- Hf2GeTe2 in #165: r2SCAN+D4 net magnetic moment μ 0.0 μB per atom
- Ca2GeO4 in Pnma: r²SCAN formation energy from the elements -2.8 eV atom⁻¹
- CuZn2BS4 in I-42m, (102) surface, slab: large: the study of adsorption in HSE06 (starting from r2SCAN's structures) HSE06 adsorption energy of CO -0.56 eV
- CsScO2 in #129: r²SCAN formation energy from the elements -2.9 eV atom⁻¹
- GdTiTaO6 in #33, pair: Ta Ti: a learned potential, in random cells that it relaxed and DFT didn't MLIP ordering energy (MLIP-relaxed cells, no DFT relaxation) 7 meV/atom
- orthorhombic Gd2TiO5: r²SCAN (remark: the magnetic order is undecided) maximum magnetic moment on an individual atom 6.87 μB, saturation magnetic polarisation Js 0.00 T, E(lowest non-FM order) − E(FM) -3 meV per magnetic atom
- Ag2MgSnTe4 in #121: r2SCAN+rVV10 K0 43 GPa
- CsH2S3 in P1: HSE06 calculated Eg^dir 3.20 eV, calculated band-gap energy (incl. SOC) 3.20 eV
- SbBO3 in #14: r²SCAN calculated bandgap energy 3.6 eV
- Ti3VC4 in #65, dilute-limit Cu incorporation: r²SCAN dilute heat of solution of Cu 2.52 eV, heat of solution of copper at its solubility limit 2.52 eV, volume change per Cu solute atom 9.6 Å^3, solution enthalpy difference (at saturation minus from the element) 0.00 eV
- Rb2AgTaO4 in P4/mmm: r²SCAN volumetric mass density 6.58 g/cm^3, formation energy ΔEcp relative to the most competing phases 29 meV/atom, crystal binding energy relative to isolated atoms 5.04 eV atom⁻¹
- cubic NiP2 in #205: LDA volumetric mass density 5.20 g/cm^3, formation energy ΔEcp relative to the most competing phases -49 meV/atom, electronic DOS g(EF) 0.11 per eV per atom; vs measured: density 4.7 g/cm³ (pyrite)
- FeOF in #62: r2SCAN+U modulus of rigidity (G) 46 GPa, E-modulus 122 GPa
- Co3Ga2Sb in #129: r²SCAN volumetric mass density 7.98 g/cm^3, formation energy ΔEcp relative to the most competing phases 172 meV/atom, crystal binding energy relative to isolated atoms 3.72 eV atom⁻¹, electronic DOS g(EF) 0.46 per eV per atom
- Na12Li3CuMg4Mo12O48 in R-3, (01-12) surface: r²SCAN (remark: may be polar) surface energy γ 0.6 J m-2
- Nd7Pt3H in #186, no spin: r²SCAN atomic volume 26 Å3/atom